Calculated properties

crystal; space group; case; method; remark; result
corundum (aluminum(III) oxide); -; Ga–Cl complex (Ga_Al–Cl_O), charge 0, spin 1/2, about C1 symmetry, nucleus: O with 3 Al at 1.81 to 1.90 Å and 1 Ga at 2.03 Å, 2.03 Å from the atom with the most spin; DD-PBE0 on HSE06 geometries; "this charge is never the stable one; the sign means little, as η is near 1"; oxygen-17 quadrupole coupling constant (QCC) -1.50 MHz
monoclinic zirconium(IV) oxide; P21/c; Y–C complex (Y_Zr–C_O), charge 0, spin 1/2, on the O site with 3 Zr at a mean 2.09 Å, about C1 symmetry, nucleus: O with 3 Zr at 2.07 to 2.10 Å, 2.77 Å from the atom with the most spin; r2SCAN on HSE06 geometries; -; "oxygen-17 quadrupole coupling constant (QCC) -0.72 MHz; N↑ − N↓ in the atom's Voronoi cell 0.029 electrons"
monoclinic hafnium(IV) oxide; -; La–C complex (La_Hf–C_O), charge 0, spin 1/2, on the O site with 4 Hf at a mean 2.20 Å, about C1 symmetry, nucleus: O with 3 Hf at 2.02 to 2.14 Å, 4.49 Å from the atom with the most spin; r2SCAN on HSE06 geometries; -; "oxygen-17 quadrupole coupling constant (QCC) -0.91 MHz; N↑ − N↓ in the atom's Voronoi cell 0.017 electrons"